Simulation summary

Q: What does ωB97M-V/SMD//B3LYP-D4 with no outer waters give for [Cr(C3H4N2)2(H2O)4]³⁺(aq) (octahedral, quartet, ligand bound by 2 ring N, protonated at ring N ×2; ligand, in any protonation state: imidazole)?
A: The ligand ring N–Cr Wiberg bond order is 0.46, the minimum chromium–water Wiberg bond index is 0.30 and the highest Wiberg bond index (WBI) between Cr and a coordinated water molecule is 0.35.